| Crystal | System | Method | Remark | Stable charge q for EV ≤ EF ≤ EC of Ge [e] |
|---|---|---|---|---|
| near-interface Ge2O≡Ge• center with added H in Al₂O₃/Ge(001) | bottom interface Ge(001)/Al₂O₃, no. 2, 0.2 Å on the Ge side | HSE06 | one site in one model; shallow levels aren't counted; a lower structure may be missing | 0.00 |
| Ge-O• centre near the interface of GeO₂ on Ge(001), model 2 | in the amorphous GeO₂, 4.3 Å away from interface 2 | HISS | one site in one model; shallow levels aren't counted | -1 |
| interstitial H near the interface of pseudomorphic Ge on Si(001) | 2.7 Å into the Si from interface 1, bonded to 1 Ge + 1 Si at charge +1, bonded to 1 Si at charge -1 | HISS | one site in one model; shallow levels aren't counted | -1 |